Calculated properties

When the (10-1) surface of Y2GaSn [P21/m] is calculated with r²SCAN+rVV10, the γ_surf is 1.03 J m-2.